1. BaB2O4 (R-3), (10-17) surface: r2SCAN+rVV10 surface energy 0.6 J/m2
2. KSr7Cu4(AsO4)7(SO4) (Pm, No. 6): r2SCAN+U density 4.10 g/cm3, decomposition energy (negative if stable) 18 meV/atom
3. ZnSn3O7 (P63, No. 173): r2SCAN calculated bandgap energy 1.9 eV
4. Be2PN3 (Cmc21, No. 36): r2SCAN rigidity modulus 195 GPa, Young's modulus (Y) 456 GPa
5. CsTa14Nb4W16S4 (P4/mmm, No. 123): r2SCAN ⟨γ⟩_Wulff 0.64 J/m2, fractional area of the dominant set of symmetry-equivalent faces on the Wulff polyhedron 82 %, equilibrium crystal shape (ECS) flatness 8.75, degree of elongation of the equilibrium particle shape 1, sphericity (Wulff construction) 0.47
6. CaMnGaO4 (Pmc21, No. 26): r2SCAN+U cell volume per atom 11 Å3/atom
7. Ti5C3N (R3m, No. 160): r2SCAN density 4.85 g/cm3, decomposition energy (negative if stable) 98 meV/atom, E_coh 6.78 eV/atom, electronic DOS g(EF) 0.35 per eV per atom
8. CsRuIrSi2 (I-4m2, No. 119): r2SCAN net spin moment 0.0 μB/atom